We ran B2GP-PLYP-D3(BJ)//ωB97X-D3(BJ) on the gas-phase dissociative electron attachment e⁻ + MoOCl(NH2) → MoCl(NH2) + O⁻ (remark: not checked against measurements; a ground state's spin is unsure) and found that its thermodynamic threshold (T = 0 K) is 5.35 eV.
We ran r2SCAN-D4//ωB97X-D3(BJ) on the polar dissociation of an isolated SiH2FCl molecule to SiHFCl⁺ and H⁻ by electron impact (remark: not checked against measurements) and found that its thermodynamic threshold (T = 0 K) is 11.28 eV.
We ran B2GP-PLYP-D3(BJ)//ωB97X-D3(BJ) on electron ionization of gaseous W(CO)5(OH2) with neutral loss of W(CO)5 to leave H2O⁺ and 2 free electrons (remark: not checked against measurements) and found that its thermodynamic threshold (T = 0 K) is 13.44 eV.
We ran r2SCAN-D4//ωB97X-D3(BJ) on the AlH3⁻/AlH3(thf) DEA channel (gas phase, intact THF as the neutral fragment) (thf: tetrahydrofuran) (remark: not checked against measurements) and found that its thermodynamic threshold (T = 0 K) is 0.53 eV.
When the gas-phase ion-pair formation e⁻ + Al(CH2SiMe3)Cl2 → Al(CH2SiMe3)Cl⁺ (rearranged) + Cl⁻ + e⁻ is calculated with r2SCAN-D4//ωB97X-D3(BJ) (remark: not checked against measurements), the thermodynamic threshold (T = 0 K) is 7.74 eV.
When the gas-phase dissociative electron attachment e⁻ + benzotriazole → C6H4N3⁻ (SMILES c1ccc2c(c1)[N]N=N2) + H is calculated with CCSD(T)//ωB97X-D3(BJ) (remark: not checked against measurements), the thermodynamic threshold (T = 0 K) is 0.87 eV.
When the gas-phase dissociative electron attachment e⁻ + CHClI → CHCl + I⁻ is calculated with CCSD(T)//ωB97X-D3(BJ) (remark: not checked against measurements; a ground state's spin is unsure; spin-contaminated), the thermodynamic threshold (T = 0 K) is -0.62 eV.
When the Cl-loss channel forming MoF3Cl⁻ in DEA to gaseous MoF3Cl2 is calculated with ωB97M-V//ωB97X-D3(BJ) (remark: not checked against measurements), the thermodynamic threshold (T = 0 K) is -0.19 eV.
When the gas-phase dissociative electron attachment e⁻ + SiHMe3 → SiMe3 + H⁻ is calculated with B2GP-PLYP-D3(BJ)//ωB97X-D3(BJ) (remark: not checked against measurements), the thermodynamic threshold (T = 0 K) is 3.41 eV.
We ran PBE0-D3(BJ)//ωB97X-D3(BJ) on fragmentation of a free BaO molecule into atomic barium and the O⁻ anion upon electron capture (remark: not checked against measurements) and found that its thermodynamic threshold (T = 0 K) is 4.34 eV.
When the gas-phase dissociative ionization e⁻ + HNiPr2 → NHiPr + iPr⁺ + 2 e⁻ (parent molecule: diisopropylamine) is calculated with ωB97M-V//ωB97X-D3(BJ), the thermodynamic threshold (T = 0 K) is 10.65 eV.
We ran r2SCAN-D4//ωB97X-D3(BJ) on dissociative electron ionisation of an isolated ReO2Br molecule giving neutral ReO2, Br⁺ and 2 outgoing electrons (remark: not checked against measurements) and found that its thermodynamic threshold (T = 0 K) is 16.02 eV.
We ran CCSD(T)//ωB97X-D3(BJ) on the gas-phase dissociative electron attachment e⁻ + hmds → (CH3)3SiN + SiMe3⁻ (parent molecule: bis(trimethylsilyl)aminyl radical) (remark: not checked against measurements) and found that its thermodynamic threshold (T = 0 K) is 3.49 eV.
When the dissociative attachment process e + BaCl2 → Cl⁻ + BaCl in the gas phase is calculated with CCSD(T)//ωB97X-D3(BJ) (remark: not checked against measurements), the thermodynamic threshold (T = 0 K) is 1.41 eV.
We ran ωB97M-V//ωB97X-D3(BJ) on the gas-phase dissociative ionization e⁻ + Al(SH)3 → Al(SH)2 + SH⁺ + 2 e⁻ (remark: not checked against measurements) and found that its thermodynamic threshold (T = 0 K) is 14.41 eV.
When the gas-phase ion-pair formation e⁻ + VO2F → VOF⁺ + O⁻ + e⁻ is calculated with B2GP-PLYP-D3(BJ)//ωB97X-D3(BJ) (remark: not checked against measurements), the thermodynamic threshold (T = 0 K) is 13.39 eV.
We ran r2SCAN-D4//ωB97X-D3(BJ) on the gas-phase ion-pair formation e⁻ + Zr(vinyl)Cl3 → ZrCl3⁻ + C2H3⁺ + e⁻ (remark: not checked against measurements; a ground state's spin is unsure) and found that its thermodynamic threshold (T = 0 K) is 10.69 eV.
When the gas-phase dissociative ionization e⁻ + iPr-fmd → (CH3)2CHNCNCH(CH3)2 + H⁺ + 2 e⁻ (parent molecule: the neutral radical of the N,N'-diisopropylformamidinato ligand) is calculated with r2SCAN-D4//ωB97X-D3(BJ) (remark: not checked against measurements), the thermodynamic threshold (T = 0 K) is 15.10 eV.
When the H-loss channel forming PO⁻ in DEA to gaseous P(O)H is calculated with PBE0-D3(BJ)//ωB97X-D3(BJ) (remark: not checked against measurements), the thermodynamic threshold (T = 0 K) is 1.44 eV.
We ran CCSD(T)//ωB97X-D3(BJ) on the gas-phase dissociative electron attachment e⁻ + Ta(O)Me → TaO⁻ + CH3 (remark: not checked against measurements) and found that its thermodynamic threshold (T = 0 K) is 1.63 eV.
When the gas-phase dissociative ionization e⁻ + SiHMe(OEt) → SiH(OEt)⁺ + CH3 + 2 e⁻ is calculated with B2GP-PLYP-D3(BJ)//ωB97X-D3(BJ) (remark: not checked against measurements), the thermodynamic threshold (T = 0 K) is 10.39 eV.
When PF3⁻ formation from gaseous Rh(PF3)2 by electron-induced ion-pair dissociation, leaving Rh(PF3)⁺ is calculated with ωB97M-V//ωB97X-D3(BJ) (remark: not checked against measurements), the thermodynamic threshold (T = 0 K) is 9.41 eV.
When the gas-phase dissociative electron attachment e⁻ + Et2S → CH3CHSCH2CH3 + H⁻ (parent molecule: diethyl sulfide) is calculated with ωB97M-V//ωB97X-D3(BJ) (remark: not checked against measurements), the thermodynamic threshold (T = 0 K) is 3.13 eV.
When the gas-phase dissociative ionization e⁻ + ZrCl4(PMe3) → ZrCl3(PMe3)⁺ + Cl + 2 e⁻ is calculated with PBE0-D3(BJ)//ωB97X-D3(BJ) (remark: not checked against measurements), the thermodynamic threshold (T = 0 K) is 10.47 eV.
When the gas-phase ion-pair formation e⁻ + RhCp(NMe3) → RhCp⁻ + NMe3⁺ + e⁻ is calculated with PBE0-D3(BJ)//ωB97X-D3(BJ) (remark: not checked against measurements), the thermodynamic threshold (T = 0 K) is 8.06 eV.
We ran B2GP-PLYP-D3(BJ)//ωB97X-D3(BJ) on the gas-phase dissociative ionization e⁻ + SnH2(OH2) → SnH(OH2)⁺ + H + 2 e⁻ (remark: not checked against measurements) and found that its thermodynamic threshold (T = 0 K) is 8.82 eV.
When the gas-phase dissociative electron attachment e⁻ + GeMeCl2 → GeCl2 + CH3⁻ is calculated with PBE0-D3(BJ)//ωB97X-D3(BJ) (remark: not checked against measurements), the thermodynamic threshold (T = 0 K) is 1.39 eV.
When the gas-phase dissociative ionization e⁻ + AlH(vinyl) → AlH⁺ + C2H3 + 2 e⁻ is calculated with B2GP-PLYP-D3(BJ)//ωB97X-D3(BJ) (remark: not checked against measurements), the thermodynamic threshold (T = 0 K) is 10.49 eV.
We ran B2GP-PLYP-D3(BJ)//ωB97X-D3(BJ) on the gas-phase dissociative electron attachment e⁻ + AlBr3(PMe3) → AlBr3⁻ + PMe3 (remark: not checked against measurements) and found that its thermodynamic threshold (T = 0 K) is 0.19 eV.
We ran PBE0-D3(BJ)//ωB97X-D3(BJ) on the gas-phase dissociative electron attachment e⁻ + ZnEt2(NMe3) → ZnEt(NMe3)⁻ (as loosely held pieces) + C2H5 (remark: not checked against measurements) and found that its thermodynamic threshold (T = 0 K) is 2.21 eV.
When the gas-phase dissociative ionization e⁻ + n-C3F7OCH3 → CF3CF2CF2OCH2⁺ + H + 2 e⁻ (parent molecule: heptafluoropropyl methyl ether) is calculated with ωB97M-V//ωB97X-D3(BJ), the thermodynamic threshold (T = 0 K) is 12.24 eV.
When the gas-phase ion-pair formation e⁻ + 1-C4H8 → allyl⁺ + CH3⁻ + e⁻ (parent molecule: 1-butene, allyl: allyl radical) is calculated with CCSD(T)//ωB97X-D3(BJ) (remark: not checked against measurements), the thermodynamic threshold (T = 0 K) is 11.20 eV.